Q: What does r²SCAN give for an O atom (bonded to 3 In and 1 Ga; 3.87 Å from the defect) at an O vacancy (charge +2; the missing O was bonded to 2 In, 1 Ga and 1 Zn; nearest metals Zn at 2.0 Å, In at 2.4 Å, Ga at 2.6 Å, In at 2.8 Å and Zn at 3.2 Å) in melt-quenched amorphous InGaZnO<sub>4</sub> (quench rate 3 K/ps) (remark: not checked against measurements; a learned potential made the glass; without the cell's charged background, about 0.2 eV higher per unit of positive charge; with the core hole its sign may differ)?
A: The initial-state contribution to the O 1s binding energy shift from the average over O atoms in the defect-free film is 0.18 eV and the initial-state oxygen 1s core-electron binding energy minus that of the same atom without the defect is 0.13 eV.

Q: What does r²SCAN give for an Ag<sub>Si</sub> center in α-quartz SiO<sub>2</sub> (space group No. 154) (lowest-energy configuration for each charge state) (remark: not checked against measurements)?
A: The defect relaxation volume in charge state -2 at E<sub>F</sub> = E<sub>VBM</sub> is 20.2 Å^3 and the ΔV<sub>rel</sub> (q = -2, E<sub>F</sub> = E<sub>C</sub>) is -9.6 Å^3.